Compound; Symmetry; Method; Result
Co-Zn-Ga compound Co₂ZnGa; P4/mmm, no. 123; r2SCAN meta-GGA; "minimum cobalt–gallium bond distance d_min 2.47 Å; minimum cobalt–zinc bond distance d_min 2.50 Å"
Ba-Pt-Ag-In compound Ba₂PtAg₃In₄; P-4m2, no. 115; r2SCAN meta-GGA; "minimum silver–indium bond distance d_min 2.73 Å; minimum platinum–indium bond distance d_min 2.73 Å; minimum barium–platinum bond distance d_min 3.62 Å"
In3PaBr7; Cm; r2SCAN+rVV10; "minimum protactinium–bromine bond distance d_min 2.78 Å; minimum indium–bromine bond distance d_min 3.01 Å"
Hf-Zr-Pd-Cu compound HfZrPdCu; Amm2, no. 38; r2SCAN meta-GGA; "minimum palladium–copper bond distance d_min 2.70 Å; minimum zirconium–copper bond distance d_min 2.77 Å; minimum hafnium–palladium bond distance d_min 2.78 Å"
O₁₂P₄V; C2/m, no. 12; r2SCAN+U; "minimum phosphorus–oxygen bond distance d_min 1.44 Å; minimum vanadium–oxygen bond distance d_min 1.83 Å"
Ba2SrAlGe2; Ibam; r2SCAN meta-GGA; "minimum aluminum–germanium bond distance d_min 2.65 Å; minimum strontium–germanium bond distance d_min 3.20 Å; minimum barium–germanium bond distance d_min 3.30 Å"
GaGeNi₂O₆; R3, no. 146; r2SCAN+U; "minimum germanium–oxygen bond distance d_min 1.86 Å; minimum gallium–oxygen bond distance d_min 1.91 Å; minimum nickel–oxygen bond distance d_min 1.96 Å"
BaAuSb3; P21/m; r2SCAN+rVV10; "minimum gold–antimony bond distance d_min 2.75 Å; minimum barium–antimony bond distance d_min 3.56 Å"
zirconium rhodium germanide Zr₂Rh₃Ge; P6₃/mmc, no. 194; r2SCAN meta-GGA; "minimum rhodium–germanium bond distance d_min 2.52 Å; minimum zirconium–rhodium bond distance d_min 2.88 Å"
titanium niobium indium nitride Ti₄Nb₂In₃N₃; C2/c, no. 15; r2SCAN meta-GGA; "minimum titanium–nitrogen bond distance d_min 2.07 Å; minimum niobium–nitrogen bond distance d_min 2.15 Å; minimum niobium–indium bond distance d_min 2.98 Å"
RbNa3Pa4S12; Im-3; r2SCAN+rVV10; "minimum protactinium–sulfur bond distance d_min 2.63 Å; minimum sodium–sulfur bond distance d_min 2.83 Å; minimum rubidium–sulfur bond distance d_min 3.58 Å"
Ru-Ir compound Ru₅Ir; P-62m, no. 189; r2SCAN meta-GGA; "distance between nearest ruthenium atoms 2.65 Å; minimum ruthenium–iridium bond distance d_min 2.66 Å"
Ti-Pd-Pt compound TiPd₂Pt₉; P4/mmm, no. 123; r2SCAN meta-GGA; "distance between nearest platinum atoms 2.73 Å; minimum titanium–platinum bond distance d_min 2.73 Å; minimum palladium–platinum bond distance d_min 2.77 Å"
lithium iron titanium oxide Li₂FeTiO₄; Cc, no. 9; r2SCAN+U; "minimum titanium–oxygen bond distance d_min 1.84 Å; minimum lithium–oxygen bond distance d_min 2.01 Å; minimum iron–oxygen bond distance d_min 2.04 Å"
barium rhodium silicide Ba₂Rh₁₂Si₇; P-6, no. 174; r2SCAN meta-GGA; "minimum rhodium–silicon bond distance d_min 2.31 Å; minimum barium–rhodium bond distance d_min 3.14 Å"
Ag₄FSe₂; Cmcm, no. 63; r2SCAN meta-GGA; "minimum silver–fluorine bond distance d_min 2.56 Å; minimum silver–selenium bond distance d_min 2.58 Å"
Ba-La-Mg-In compound BaLa₂Mg₂In₂; R-3m, no. 166; r2SCAN meta-GGA; "minimum magnesium–indium bond distance d_min 2.95 Å; minimum lanthanum–magnesium bond distance d_min 3.31 Å; minimum barium–indium bond distance d_min 3.86 Å"
cesium silver chromium sulfide Cs₂AgCrS₄; Fddd, no. 70; r2SCAN+rVV10; "minimum chromium–sulfur bond distance d_min 2.15 Å; minimum silver–sulfur bond distance d_min 2.49 Å; minimum cesium–sulfur bond distance d_min 3.44 Å"
C15H19NO4S; P21; r2SCAN+rVV10; "minimum hydrogen–oxygen bond distance d_min 1.01 Å; minimum carbon–hydrogen bond distance d_min 1.08 Å; minimum carbon–oxygen bond distance d_min 1.22 Å; minimum carbon–nitrogen bond distance d_min 1.35 Å; distance between nearest carbon atoms 1.39 Å; minimum carbon–sulfur bond distance d_min 1.81 Å"
Br₆CsGeSc; P312, no. 149; r2SCAN+rVV10; "minimum scandium–bromine bond distance d_min 2.65 Å; minimum germanium–bromine bond distance d_min 2.78 Å; minimum cesium–bromine bond distance d_min 3.56 Å"
calcium actinium aluminum oxide CaAcAl₃O₇; P2₁, no. 4; r2SCAN meta-GGA; "minimum aluminum–oxygen bond distance d_min 1.73 Å; minimum calcium–oxygen bond distance d_min 2.38 Å; minimum actinium–oxygen bond distance d_min 2.55 Å"
C₁₆H₁₂F₄N₂; P2₁/c, no. 14; r2SCAN+rVV10; "minimum carbon–hydrogen bond distance d_min 1.08 Å; minimum carbon–nitrogen bond distance d_min 1.27 Å; minimum carbon–fluorine bond distance d_min 1.34 Å; distance between nearest carbon atoms 1.38 Å"
strontium copper aluminum sulfide SrCu₂AlS₄; I-42m, no. 121; r2SCAN meta-GGA; "minimum aluminum–sulfur bond distance d_min 2.25 Å; minimum copper–sulfur bond distance d_min 2.37 Å; minimum strontium–sulfur bond distance d_min 2.99 Å"
Ru-Zn-Al compound Ru₆ZnAl₅; Immm, no. 71; r2SCAN meta-GGA; "minimum ruthenium–aluminum bond distance d_min 2.58 Å; minimum ruthenium–zinc bond distance d_min 2.58 Å"